r2SCAN ΔSCF on r2SCAN+rVV10 geometries run on adsorbate-free Co (0001) facet, O atom (bonded to C) of intact adsorbed CO, 1.19 nm⁻² coverage (remark: not checked against measurements) finished: BE(O 1s) + Φ(adsorbate-free surface) − BE(O 1s, O bonded to C in CO gas) = -6.90 eV, O 1s BE shift, initial-state part (adsorbate-free surface WF added, reference: O bonded to C in gas-phase CO) = -1.22 eV, electronic relaxation part of the work-function-corrected oxygen 1s XPS shift vs. O attached to C in CO vapour (Φ of the adsorbate-free surface added) = -5.68 eV
LAK on r2SCAN geometries run on amorphous ternary oxide containing gallium and zinc in a mole ratio of 1 to 5, Zn atom (bonded to 4 O; 3.71 Å from the defect) at an O vacancy holding two H (charge 0; as two H on metals; the missing O was bonded to 4 Zn; nearest metals Zn at 1.6 Å, Zn at 2.1 Å, Zn at 2.1 Å, Zn at 2.7 Å and Zn at 3.5 Å) (remark: such values missed their lab check; a learned potential made the glass; includes a lasting rearrangement of the glass) finished: zinc-67 quadrupolar coupling C_Q = 10.0 MHz